First-principles data

r2SCAN + defect scattering theory run on CaSi₂ (calcium disilicide) [R3̄m], nitrogen displaced off-center from the silicon lattice site, Wyckoff 6c site of Si, shortest interatomic distance 2.43 Å (to Si) (remark: not checked against measurements; a host atom left its site as it relaxed) finished: Tr(Δρ_0)/(3c) (c → 0) = 29.8 μΩ cm per at.%, specific residual resistivity along the a axis (dilute limit) = 25.5 μΩ cm per at.%, c-axis residual resistivity per atomic percent in the dilute limit = 38.3 μΩ cm per at.%
r2SCAN + Landauer transport run on D022 Al3Nb(112) / 2.4 O atoms per nm² / D022 Al3Nb(112) junction, written bottom/top, close-packed rows ∥, the two leads aligned with each other (remark: this method missed its lab check on sharp joins of pure metals; an idealized interface; sensitive to the cell, as the crystal has few channels) finished: ASR (area-specific resistance) = 7.10 fΩ m², average electron reflection coefficient = 41.6 %, Landauer conductance per unit area = 0.05860 ×10¹⁵ S/m²
PBEsol + Landauer transport run on Σ5 (110)/(7-10)[001] asymmetric tilt grain boundary in bcc W (remark: the same calculation in r2SCAN missed its lab check) finished: ASR (area-specific resistance) = 1.54 fΩ m², average reflection probability R for electrons incident from the (110) grain = 56.7 %, average reflection probability R for electrons incident from the (71̄0) grain = 60.5 %, Landauer conductance per unit area = 0.3819 ×10¹⁵ S/m²
r2SCAN-D4//PBE0-D3(BJ) run on gas-phase reaction GaMeF2 → GaF2 + Me (remark: not checked against measurements) finished: bond dissociation enthalpy (BDE) at 298 K = 301.7 kJ mol⁻¹
rev-vdW-DF2 run on the reaction (CH3)3CN* + O* → CH3C(CH2)(CH3)N* + OH* on Mo(111) (remark: not checked against measurements) finished: reaction energy relative to isolated adsorbed species, without coadsorbate interactions = 0.44 eV
HSE06 on r2SCAN geometries run on In-Ga-Zn oxide (amorphous, 3:1:1 metal atomic ratio), In atom (neighbours O at 2.06, 2.08, 2.16, 2.18 and 2.25 Å; nearest metal In at 3.09 Å; 2.36 Å from the defect) at an O vacancy (charge +1; the missing O was bonded to 2 In, 1 Ga and 1 Zn; nearest metals Ga at 1.9 Å, In at 2.4 Å, In at 2.5 Å, Zn at 2.5 Å and In at 3.6 Å) (remark: not checked against measurements; a learned potential made the glass; it may ionize in a larger cell; this method's Ga and In couplings were 30 to 70% too small in two measured radicals; the isotropic part lacks core polarization; this form is never the stable one in HSE06) finished: a_iso(¹¹⁵In) = 328 MHz, ¹¹⁵In hyperfine coupling tensor principal component (smallest in magnitude) = 317 MHz, second-strongest principal hyperfine coupling to the indium-115 nucleus = 317 MHz, principal hyperfine parameter A_ii of ¹¹⁵In (largest in magnitude) = 349 MHz
scalar-relativistic r2SCAN run on isolated neutral Tc–Rh atom pair, lowest state identified, spin-unrestricted SCF (remark: spin-contaminated, so the true ground state's may differ) finished: net number of unpaired spins at a separation of 0.45 Å = 2, net number of unpaired spins at a separation of 0.7 Å = 4, net number of unpaired spins at a separation of 1.4 Å = 0.00, net number of unpaired spins at a separation of 1.5 Å = 0.00, net number of unpaired spins at a separation of 1.6 Å = 0.00, net number of unpaired spins at a separation of 2 Å = 4
scalar-relativistic ωB97M-V run on an isolated pair of neutral Be and Ca atoms, lowest electronic state found, head-on collision, by centre-of-mass energy (remark: not checked against measurements) finished: minimum interatomic separation R_min in a collision at 1000 eV = 0.2796 Å, minimum interatomic separation R_min in a collision at 3000 eV = 0.1559 Å
r2SCAN+rVV10 run on cerium-doped ZrO₂, monoclinic P21/c polymorph, 12.5% cation-site doping, ε_xx = ε_yy = 0% referred to the polar phase's (001) plane, this phase's own lowest-energy orientation, one SQS realization, Zr₂₈Ce₄O₆₄ finished: unit-cell angle β = 98.2 deg, cell volume per cation = 35.70 Å³, mean biaxial stress (tension positive) = -1.1 GPa
ωB97X-D3(BJ) run on gaseous SH(NEtMe)⁺, doublet, cation of: (ethylmethylamido)hydridosulfur finished: zero-point energy = 3.299 eV
ωB97M-V/SMD//B3LYP-D4 with no outer waters and a literature proton hydration energy run on aqueous-phase deprotonation reaction [InCl(H₂O)₅]²⁺ → [InCl(OH)(H₂O)₄]⁺ + H⁺ (remark: this method missed its lab check; the method's mean absolute error on like measurements is 4.1 log units) finished: ionisation constant pKa at 25 °C = 0.4, standard Gibbs free energy change for the reaction at 25 °C = 2.2 kJ mol⁻¹
harmonic transition-state theory on r2SCAN+rVV10//rev-vdW-DF2 run on breakdown of Si(CH₃)₃(OH) already adsorbed on ruthenium (0001) into Si(CH₃)₂(OH)* and CH₃* (remark: the same calculation in rev-vdW-DF2 missed its lab check on barriers) finished: lg(k_fwd/s⁻¹) at 200 °C = 3.8, lg(k_fwd/s⁻¹) at 300 °C = 5.1, lg(k_fwd/s⁻¹) at 400 °C = 6.0, log10 of the reverse rate coefficient in s⁻¹ per surface site at 300 °C, for unit coverages of the reacting species = -2.8, log10 γ at 300 °C, γ = reaction probability per gas-surface collision = -2.1
HSE06 + Boltzmann transport with a constant relaxation time run on CoLuGe₂ [Cmcm], r2SCAN-relaxed structure, a < c < b (remark: the same calculation in r2SCAN missed its lab check on Hall coefficients for a constant mean free path; so anisotropic that a polycrystal's value can lie far from the mean) finished: low-field ordinary Hall constant at 295 K for a field applied along the a direction (positive if hole-like) = 2.46 ×10⁻¹⁰ m³/C, ordinary Hall effect (OHE) coefficient in a weak b-axis magnetic field at 295 K (negative for electrons) = 0.541 ×10⁻¹⁰ m³/C, low-field ordinary R_H (295 K, H ∥ c) = 0.887 ×10⁻¹⁰ m³/C, ordinary Hall coefficient R_0 in the weak-field limit at 295 K, averaged over directions (negative for electron-like carriers) = 1.30 ×10⁻¹⁰ m³/C
HSE06 (relaxed in HSE06) run on substitutional nitrogen impurity (N_O) in an amorphous oxide of In and Zn in the atomic ratio 1:1, on a threefold-coordinated O site with In neighbors at 2.08, 2.12 and 2.15 Å in the pristine host (remark: a learned potential made the glass; not checked against measurements, and a related check on crystals missed; one site in one model; may include the glass's own relaxation; includes a lasting rearrangement of the glass) finished: effective Hubbard correlation energy U of the defect = 1.07 eV
binary-encounter-Bethe (BEB) theory on Hartree-Fock orbitals with an ωB97M-V threshold run on gaseous InFCl, name: chlorofluoroindium (remark: not checked against measurements) finished: total electron-impact ionization cross section at 70 eV = 7.57 Å², total electron-impact ionization cross section at 100 eV = 7.60 Å², total electron-impact ionization cross section at 200 eV = 6.43 Å², total electron-impact ionization cross section at 500 eV = 4.05 Å², total electron-impact ionization cross section at 1000 eV = 2.54 Å²
rev-vdW-DF2 run on α-Al₂O₃(0001) (hydroxylated, bridging OH: 15.3 nm⁻²), band of the antisymmetric C-H stretch of CH3 bonded to O (one mode per cell) at the reacting site after the step O-H* + Hf(MeCp)2Me(OMe) → O-Hf(MeCp)2(OMe)* + CH4, in-plane cell area of 1.4 nm² (remark: the product may have lower forms) finished: average length of the bonds undergoing the stretching vibration = 1.105 Å
scalar-relativistic r2SCAN run on an isolated pair of neutral Ba atoms, lowest electronic state found, spin-unrestricted finished: net number of unpaired spins at a separation of 1 Å = 2, net number of unpaired spins at a separation of 1.1 Å = 2, net number of unpaired spins at a separation of 1.2 Å = 2, net number of unpaired spins at a separation of 1.3 Å = 4, net number of unpaired spins at a separation of 1.4 Å = 6, net number of unpaired spins at a separation of 1.5 Å = 6
HSE06 ΔSCF on r2SCAN geometries run on GaN (gallium mononitride), interstitial H atom, charge -1, atom: N with 4 Ga at 1.91 to 1.97 Å, 2.4 Å from the defect (remark: such values missed their lab check) finished: N 1s core-electron binding energy shift (ΔCEBE) relative to the pristine lattice = -0.82 eV
harmonic transition-state theory on r2SCAN+rVV10//rev-vdW-DF2 run on SiHF₃* dissociation to SiHF₂* + F* on Ni-terminated δ-Ni₂Si(100) (cell axes ordered b < a < c) (remark: the same calculation in rev-vdW-DF2 missed its lab check on barriers; it probably has a faster way to split) finished: lg(k_fwd/s⁻¹) at 200 °C = 3.4, lg(k_fwd/s⁻¹) at 300 °C = 5.1, lg(k_fwd/s⁻¹) at 400 °C = 6.2, log10 of the reverse rate coefficient in s⁻¹ per surface site at 300 °C, for unit coverages of the reacting species = 7.5, log10 γ at 300 °C, γ = reaction probability per gas-surface collision = -0.1
optB88-vdW//rev-vdW-DF2 run on CH₄ on the silicon-terminated PtSi(011) surface, Miller index referred to axes b < a < c (remark: the same calculation in rev-vdW-DF2 missed its lab check) finished: adsorption energy (negative values indicate binding) = -0.19 eV
CCSD(T)//ωB97X-D3(BJ) run on cleavage of the LaClBr–Cl bond in gas-phase LaCl₂Br (remark: not checked against measurements) finished: ΔE_diss(0 K) = 5.29 eV
ωB97M-V//PBE0-D3(BJ) run on gas-phase reaction Co(tBu-dad)2 → Co(tBu-dad) + tBu-dad, tBu-dad: 1,4-di-tert-butyl-1,4-diazabutadiene (remark: not checked against measurements; spin-contaminated; a ground state's spin is unsure) finished: bond dissociation enthalpy (BDE) at 298 K = 326.9 kJ mol⁻¹, Δ_rG (298 K, 1 bar) = 261 kJ mol⁻¹, Δ_rG (500 K, 1 bar) = 215 kJ mol⁻¹, Δ_rG (700 K, 1 bar) = 169 kJ mol⁻¹
DFT (PBEsol) run on TiAl₂ [Cmmm], Ti vacancy, with lattice parameters ordered a < b (remark: the same calculation in r2SCAN missed its lab check on diffusion in compounds) finished: a-axis diffusion barrier = 2.37 eV, total activation enthalpy of diffusion along [100], ΔH_f + ΔH_m, at stoichiometry and 300 °C = 3.79 eV, migration barrier along b = 2.37 eV, Q_b (formation plus migration), stoichiometric composition at 300 °C = 3.79 eV
ωB97M-V/SMD//B3LYP-D4 with 12 explicit outer waters run on aqueous conversion of Hf(OH)₄(H₂O)₂, NCS⁻ and H⁺ into Hf(NCS)(OH)₃(H₂O)₂ plus H₂O, ligand, in any protonation state: thiocyanate (remark: not checked against measurements, and ωB97M-V/SMD's mean absolute error on binding constants is 1.8 log units) finished: logarithm of the equilibrium constant (log_10 K) at 25 °C = 6.3, standard Gibbs free energy change for the reaction at 25 °C = -36.2 kJ mol⁻¹